{"compound": "clean (110) surface of molybdenum", "system": "MoCl5 adsorbed on a full inhibitor layer of aniline (bound by aniline → C6H6N* + ½ H2; 2.6 per nm²), less one molecule per cell,, in-plane cell area 1.54 nm²", "method": "rev-vdW-DF2//r2SCAN+rVV10", "remark": "not checked against measurements", "molecular adsorption energy, E(surface + molecule) − E(surface) − E(molecule) [eV]": -5.90}
{"compound": "cyclo[C(CH2CH3)CH2CH2CHCH] surface species on ruthenium (0001)", "method": "r2SCAN+rVV10//rev-vdW-DF2", "remark": "the same calculation in rev-vdW-DF2 missed its lab check", "formation energy relative to CH4(g) and H2(g) [eV]": 4.89}